Simulation summary

| Formula | Symmetry | Case | Method | Remark | Result | lab value |
|---|---|---|---|---|---|---|
| diamond cubic Si | Fd-3m | Au on Si's site next to interstitial H, in its lowest form at each charge | HSE06 hybrid DFT | the spin is unsure | (0/−1) level relative to the valence band maximum 0.64 eV; pressure coefficient of the (0/-1) transition level relative to the valence band maximum -10 meV/GPa; pressure coefficient of the (0/-1) transition level relative to the conduction band, as depth below the CBM -7 meV/GPa | - |
| cubic O3Y2 | Ia-3, no. 206 | Sc_Y defect, Y sublattice position coordinated by 6 O atoms, mean separation 2.28 Å, total spin magnetization 0 μB (charge state 0), 1 μB (charge state -1) | HISS | the host itself traps this carrier about as well; this method missed its lab check | (0/−1) level relative to the valence band maximum 6.13 eV; (0/−1) level's depth below the conduction band minimum 0.29 eV | - |
| beta-N4Si3 | - | Al_Si-V_N pair, N sublattice position coordinated by 3 Si atoms, mean separation 1.73 Å, total spin magnetization 1 μB (charge state +1), 0 μB (charge state 0) | DD-r2SCAN | one charge is never the lowest (negative U) | (+1/0) level relative to the valence band maximum 1.18 eV; (+1/0) level's depth below the conduction band minimum 5.77 eV | - |
| BN | F-43m, no. 216 | B_i defect, total magnetization (μB): 1 for q = 0, 0 for q = -1 | DD-r2SCAN | - | (0/−1) level relative to the valence band maximum 4.91 eV; (0/−1) level's depth below the conduction band minimum 1.77 eV | - |
| 4H-CSi | - | B_C-H_i pair, at the k site of C, total magnetic moment 1 μ_B for q = -1 and 0 μ_B for q = -2 | r2SCAN meta-GGA | one charge is never the lowest (negative U); the pair isn't bound at some charges; this method missed its lab check | (−1/−2) level relative to the valence band maximum 1.93 eV; (−1/−2) level's depth below the conduction band minimum 0.67 eV | - |
| wurtzite AlN | - | Ga_Al-V_Al pair, total magnetization (μB): 3 for q = 0, 2 for q = -1 | HISS | this method missed its lab check | (0/−1) level relative to the valence band maximum 2.42 eV; (0/−1) level's depth below the conduction band minimum 4.20 eV | - |
| interstitial Pb in a-SiN:H with 20 at.% H | - | lowest-energy site per supercell, averaged over supercells | r2SCAN meta-GGA | not checked against measurements; the glass is a bond-switching model; the guest binds to a flaw of the glass in some cells | (+2/0) level relative to the valence band maximum 1.65 eV | - |
| wurtzite OZn | P6_3mc, no. 186 | Mg_Zn-V_O pair, total magnetization (μB): 1 for q = +1, 0 for q = 0 | HISS | one charge is never the lowest (negative U); the pair isn't bound at some charges; this method missed its lab check | (+1/0) level relative to the valence band maximum 2.16 eV; (+1/0) level's depth below the conduction band minimum 1.30 eV | - |
| Al8As7Sb | F-43m, no. 216 | C_As defect, site 24g of an ordered alloy, 4 Al neighbours, ⟨d⟩ = 2.47 Å | DD-RSH-CAM + a hydrogenic model with r2SCAN's band mass | this method missed its lab check | (0/−1) level relative to the valence band maximum 0.08 eV; (0/−1) level's depth below the conduction band minimum 1.70 eV | - |
| zinc-blende SZn | - | Cr_Zn defect, most stable geometry for each charge state | r2SCAN meta-GGA | not checked against measurements | (0/−1) level relative to the valence band maximum 2.12 eV; pressure coefficient of the (0/-1) transition level relative to the valence band maximum -2 meV/GPa; pressure coefficient of the (0/-1) transition level relative to the conduction band, as depth below the CBM 61 meV/GPa | SZn (phase not stated): defect level above the valence band = 2.48 eV (for Cr, acceptor (-/0), substitutional on cation site) |
| O6Pb2TiZr | R3m, no. 160 | Ni_Ti defect | HSE06 hybrid DFT | less sure for a partly filled d or f shell; the host's gap is unsure; this method missed its lab check | (+2/−1) level relative to the valence band maximum 0.42 eV; (+2/−1) level's depth below the conduction band minimum 3.50 eV; (−1/−2) level relative to the valence band maximum 0.48 eV; (−1/−2) level's depth below the conduction band minimum 3.44 eV | - |
| wurtzite CdSe | P63mc | interstitial K | r2SCAN+rVV10 with HSE06 band edges + a hydrogenic model with r2SCAN's band mass | a lower state may be missing; spin-orbit coupling matters here, and is left out | (+1/0) level relative to the valence band maximum 1.57 eV; (+1/0) level's depth below the conduction band minimum 0.02 eV | - |
| sinoite (N2OSi2) | - | F_O-F_O pair, most stable geometry for each charge state | r2SCAN meta-GGA | the pair may not be bound; its two charges lie on unlike sites or axes; not checked against measurements | (+2/0) level relative to the valence band maximum 2.60 eV; pressure coefficient of the (+2/0) transition level relative to the valence band maximum -6 meV/GPa; pressure coefficient of the (+2/0) transition level relative to the conduction band, as depth below the CBM 72 meV/GPa | - |
| wurtzite GaN | P63mc | Ca on Ga's site next to P on N's site, net spin 1 μB at charge 0 and 0 μB at charge -1 | r2SCAN meta-GGA | the pair isn't bound at some charges; this method missed its lab check | (0/−1) level relative to the valence band maximum 0.65 eV; (0/−1) level's depth below the conduction band minimum 1.71 eV | - |
| ferroelectric LiO3Ta | - | P_Ta defect | DD-RSH-CAM | the carriers may be the host's own; a charge may not be stable | (+4/+2) level relative to the valence band maximum 2.57 eV; (+4/+2) level's depth below the conduction band minimum 3.97 eV | - |
| O3PbZr | Pbam, no. 55 | C_i defect | r2SCAN with HSE06 band edges | a lower state may be missing; the host's gap is unsure | (+4/−2) level relative to the valence band maximum 2.47 eV; (+4/−2) level's depth below the conduction band minimum 1.38 eV | - |
| BiSbTe3 | P2/m, no. 10 | C_Bi defect, alloy with an ordered atomic arrangement | G0W0 from r2SCAN + r2SCAN+rVV10 relaxation energies | an unsure finite-size correction; spin-orbit coupling matters here, and is left out; a charge may not be stable; not converged with the cell's size; not checked against measurements | (+1/0) level relative to the valence band maximum 0.29 eV; (0/−1) level relative to the valence band maximum 0.37 eV | - |
| added cobalt atom in amorphous SiO2 of low density | - | lowest-energy site per supercell, averaged over supercells | r2SCAN meta-GGA | not checked against measurements; the glass is a bond-switching model | (+2/+1) level relative to the valence band maximum 1.61 eV; (+1/0) level relative to the valence band maximum 4.00 eV; (0/−1) level relative to the valence band maximum 5.03 eV | - |
| Cu atom at an interstitial site inside a suspended 1T-PtSe2 monolayer | - | - | HSE06 hybrid DFT | the same atoms are lower as another defect; a charge is only barely stable; such values missed their lab check | (+1/0) level relative to the valence band maximum 0.04 eV; (+1/0) level's depth below the conduction band minimum 1.94 eV; ε(+1/0) vs. vacuum -6.09 eV | - |
| CaF2 | Fm-3m, no. 225 | Pb_Ca defect | DD-RSH-CAM | spin-orbit coupling matters here, and is left out; the host's gap may be too wide | (−3/−4) level relative to the valence band maximum 11.93 eV; (−3/−4) level's depth below the conduction band minimum 1.42 eV | - |
| hexagonal La2O3 | P-3m1, no. 164 | N_O defect, N↑ − N↓ equivalent to 0 μB at q = +1 and 1 μB at q = 0, higher-lying local minimum at q = 0 | HSE06 hybrid DFT | one charge is never the lowest (negative U) | (+1/0) level relative to the valence band maximum 4.32 eV; (+1/0) level's depth below the conduction band minimum 0.91 eV | - |
| 3R-MoS2 | - | Er_Mo defect | G0W0 from r2SCAN + r2SCAN+rVV10 relaxation energies | a charge may not be stable; an unsure finite-size correction; not converged with the cell's size; not checked against measurements; 4f levels left out | (−2/−3) level relative to the valence band maximum 1.32 eV | - |
| HfO4Zr | P2_1, no. 4 | Li_Hf defect, alloy with an ordered atomic arrangement | G0W0 from r2SCAN + r2SCAN relaxation energies | a charge may not be stable; the host's gap may be too narrow; the carriers probably lie mostly on the host's atoms; a doubtful quasiparticle; not converged with the cell's size; not checked against measurements | (0/−1) level relative to the valence band maximum 0.64 eV | - |
| Ni_i in amorphous HfAl2O5 | - | lowest-energy site per supercell, averaged over supercells | HSE06 on r2SCAN geometries | not checked against measurements; a learned potential made the glass | (+3/+2) level relative to the valence band maximum 0.65 eV; (+2/+1) level relative to the valence band maximum 3.41 eV; (+1/0) level relative to the valence band maximum 4.34 eV; (0/−1) level relative to the valence band maximum 4.51 eV | - |
| m-O2Zr | - | C_i defect, N↑ − N↓ equivalent to 0 μB at q = +4 and 1 μB at q = +3, higher-lying local minimum at q = +4 | HSE06 hybrid DFT | one charge is never the lowest (negative U) | (+4/+3) level relative to the valence band maximum 2.84 eV; (+4/+3) level's depth below the conduction band minimum 2.45 eV | - |
| Mg3CdTe4 | P-43m | Re on Mg's site, an ordered alloy | r2SCAN+rVV10 with HSE06 band edges | spin-orbit coupling matters here, and is left out; less sure for a partly filled d or f shell; the host's gap may be too narrow | (+2/+1) level relative to the valence band maximum 0.62 eV; (+2/+1) level's depth below the conduction band minimum 2.13 eV | - |
| monoclinic HfO2 | P21/c | As on O's site, on the 4e site with 3 Hf + 1 O neighbours at a mean 2.19 Å | DD-RSH-CAM | this method missed its lab check | (−1/−3) level relative to the valence band maximum 6.47 eV; (−1/−3) level's depth below the conduction band minimum 0.37 eV | - |
| inverse spinel O4SnZn2 | P4_122, no. 91 | Ni_Zn defect, site 4a, first coordination shell 6 × O, average site–O distance 2.13 Å | G0W0 from r2SCAN + r2SCAN relaxation energies | less sure for a partly filled d or f shell; the host's gap may be too narrow; not converged with the cell's size; not checked against measurements | (+2/+1) level relative to the valence band maximum 1.17 eV | - |
| Al3GaP4 | P-43m, no. 215 | Si_P defect, alloy with an ordered atomic arrangement | G0W0 from r2SCAN + r2SCAN relaxation energies | not converged with the cell's size; not checked against measurements | (0/−1) level relative to the valence band maximum 0.79 eV | - |
| alpha-Al2O3 | R-3c | Ga on Al's site next to a vacancy of O, net spin 0 μB at charge +2 and 1 μB at charge +1, in a metastable form at charge +1 | HISS | one charge is never the lowest (negative U); this method missed its lab check | (+2/+1) level relative to the valence band maximum 4.19 eV; (+2/+1) level's depth below the conduction band minimum 5.25 eV | - |
| Ta3N5 | Cmcm | Co on Ta's site, on the 4c site with 6 N neighbours at a mean 2.08 Å | G0W0 from r2SCAN + r2SCAN relaxation energies | less sure for a partly filled d or f shell; not converged with the cell's size; not checked against measurements | (+3/+2) level relative to the valence band maximum 0.90 eV | - |
| rutile (O2Ti) | - | Mn_Ti defect, total magnetization (μB): 3 for q = 0, 4 for q = -1 | HSE06 hybrid DFT | depends on the cell's size | (0/−1) level relative to the valence band maximum 1.59 eV; (0/−1) level's depth below the conduction band minimum 1.83 eV | - |